Simulation summary

trigonal Rh3 Sb1 Zn2 (P-3m1, #164), -2.4% uniaxial strain parallel to [11-20] by PBEsol → density of electronic states g(E) within roughly 0.2 eV on either side of the Fermi level 0.382 states/eV per atom
orthorhombic Au5 Nb1 (Cmmm, #65), ε_biax = -1% in the (001) plane by MS0 → density of electronic states g(E) within roughly 0.2 eV on either side of the Fermi level 0.791 states/eV per atom, strain energy Es 1.305 meV per atom, mean biaxial stress (tension positive) -0.898 GPa
B27-TiB, ε_biax = -2.4% in the (010) plane by r²SCAN → density of electronic states g(E) within roughly 0.2 eV on either side of the Fermi level 0.444 states/eV per atom, strain energy Es 21.57 meV per atom, mean biaxial stress (tension positive) -14.23 GPa
rhombohedral Ti (R-3m, #166), +1.6% uniaxial strain parallel to [1-100] by AM05 → density of electronic states g(E) within roughly 0.2 eV on either side of the Fermi level 1.296 states/eV per atom, mean magnitude of the group velocity on the Fermi surface 2.681 10⁵ m/s
ZrAu3S4 (P-43m) by MS2 → density of electronic states g(E) within roughly 0.2 eV on either side of the Fermi level 0.886 states/eV per atom
Ti3VB4 (Cm), +0.75% uniaxial strain along [100] by PBEsol → density of electronic states g(E) within roughly 0.2 eV on either side of the Fermi level 0.484 states/eV per atom, strain energy Es 0.509 meV per atom, uniaxial stress σ (positive in tension) 2.966 GPa
tetragonal Ru1 V7 (I4/mmm, #139) by r²SCAN+rVV10 → density of electronic states g(E) within roughly 0.2 eV on either side of the Fermi level 1.072 states/eV per atom
tetragonal Cr2B, biaxially strained by +2% in the (001) plane, cell otherwise fixed by r²SCAN → density of electronic states g(E) within roughly 0.2 eV on either side of the Fermi level 0.804 states/eV per atom, strain energy Es 16.09 meV per atom, mean biaxial stress (tension positive) 13.25 GPa
tetragonal Fe1 Pt2 Zn1 (P4/mmm, #123) by r²SCAN → density of electronic states g(E) within roughly 0.2 eV on either side of the Fermi level 0.402 states/eV per atom, mean magnitude of the group velocity on the Fermi surface 6.438 10⁵ m/s, spin polarisation in the vicinity of the Fermi level -45.81 %, maximum atom-resolved spin moment 3.427 μB
hexagonal Mn5 Pd1 (P-62m, #189) by optB88-vdW → density of electronic states g(E) within roughly 0.2 eV on either side of the Fermi level 1.438 states/eV per atom
tetragonal ordered Zr0.5Ti0.5Pd (P4/mmm, #123) by LAK → density of electronic states g(E) within roughly 0.2 eV on either side of the Fermi level 0.819 states/eV per atom, mean magnitude of the group velocity on the Fermi surface 4.076 10⁵ m/s
PtSn4-type IrSn4, +2% uniaxial strain parallel to [001] by OFR2 (remark: doubtful) → density of electronic states g(E) within roughly 0.2 eV on either side of the Fermi level 0.422 states/eV per atom
tetragonal S1 Zr1 (P4/nmm, #129), -1% uniaxial strain parallel to [100] by r²SCAN → density of electronic states g(E) within roughly 0.2 eV on either side of the Fermi level 0.647 states/eV per atom, mean magnitude of the group velocity on the Fermi surface 4.701 10⁵ m/s, strain energy Es 0.457 meV per atom, uniaxial stress σ (positive in tension) -0.825 GPa
tetragonal Al5 Nb1 W2 (I4/mmm, #139) by r²SCAN → density of electronic states g(E) within roughly 0.2 eV on either side of the Fermi level 0.478 states/eV per atom, shear modulus (VRH average) 65.56 GPa, VRH Young's modulus 173.9 GPa, elastic stiffness c11 215.8 GPa, elastic stiffness c12 196.2 GPa, elastic stiffness c13 105.3 GPa
tetragonal Ga2 Hg2 Sr1 (P4/nmm, #129), biaxially strained by +2% in the (110) plane, cell otherwise fixed by r²SCAN (remark: doubtful) → density of electronic states g(E) within roughly 0.2 eV on either side of the Fermi level 0.335 states/eV per atom
tetragonal ordered In0.6Ga0.4Sb (P4/mmm, #123) by PBEsol → density of electronic states g(E) within roughly 0.2 eV on either side of the Fermi level 0.526 states/eV per atom